Computed values

compound	space group	lab value	method	remark	E_f [eV per atom]
HfZrN2	P4/mmm	-	LAK	-	-1.8
monoclinic NiPdGeSi	Pm	-	DFT (PBEsol)	-	-0.5
tetragonal Sr2NdNi3O8	P4/mmm	-	PBE+U	-	-2.1
hexagonal WReS4	P-6m2	-	DFT (PBE)	doubtful: it includes the strain energy of another functional's geometry	-0.6
rhombohedral PbSi4Ge5	R3m	-	DFT (PBEsol)	-	0.1
cubic PbMgFeH6	F-43m	-	DFT (PBE)	-	0.0
cubic Na3MgYSe4	P-43m	-	r2SCAN meta-GGA	-	-1.4
tetragonal InAgO	P4222	-	r2SCAN meta-GGA	-	-0.3
Fe2Co3Ni3	P-4m2	-	r2SCAN meta-GGA	doubtful: it includes the strain energy of another functional's geometry	-0.1
hexagonal BaScIr6Si4	P6/mmm	-	DFT (PBE)	doubtful: it includes the strain energy of another functional's geometry	-0.6
monoclinic Ba2Mg2CoF10	C2/m	-	PBE+U	-	-3.7
rhombohedral Ge2BiSb3Te8	R3m	-	TPSS	doubtful: it includes the strain energy of another functional's geometry	-0.1
trigonal NbMoN2	P-3m1	-	r2SCAN meta-GGA	-	-0.8
alpha-GaPO4	P3121	formation enthalpy = -1413 kJ/mol, or -2.441 eV/atom (trigonal)	DFT (PBE)	-	-2.1
trigonal HfTa3Nb2N6	P3m1	-	MACE-MPA-0 (machine-learned potential)	-	-1.1
RuGe	F-43m	-	DFT (PBE)	-	0.5
hexagonal Cr4GaSiC2	P-6m2	-	PET-OMat-S (machine-learned potential)	-	-0.2
rhombohedral CSi4	R-3m	-	DFT-LDA	-	0.3
trigonal WTiSeTe3	P3m1	-	DFT (PBE)	doubtful: it includes the strain energy of another functional's geometry	-0.4
LiZnF3	Pm-3m	-	PET-MAD-S 1.6 (machine-learned potential)	-	-2.3
hexagonal Ni2Cu2CdGe	P-6m2	-	DFT (PBE)	-	0.0
SrMn4O7	C2/c	-	PBE+U	-	-2.1
NiCoSi2	P4/mmm	-	MACE-MPA-0 (machine-learned potential)	-	-0.4
monoclinic NaHMn2O5	Cm	-	SCAN	not the ground state; doubtful: it includes the strain energy of another functional's geometry	-1.7
cubic EuTiO3	-	-	MACE-MPA-0 (machine-learned potential)	-	-3.3
RhIr3O8	P2/m	-	MACE-MPA-0 (machine-learned potential)	-	-0.9
trigonal InAuSb2	P3m1	-	r2SCAN meta-GGA	-	0.0
MnFeB8	C2/m	-	PBE+rVV10L	doubtful: it includes the strain energy of another functional's geometry	-0.2
WTaSe2Te2	P3m1	-	MACE-MPA-0 (machine-learned potential)	doubtful: it includes the strain energy of another functional's geometry	-0.4
rhombohedral Sn2C3Si3	R3m	-	PET-OMat-S (machine-learned potential)	-	1.1
tetragonal AlWCo6	P4/mmm	-	PET-OMat-S (machine-learned potential)	-	-0.1
CaZnFe4O8	R3m	-	DFT-LDA	doubtful: it includes the strain energy of another functional's geometry	-1.9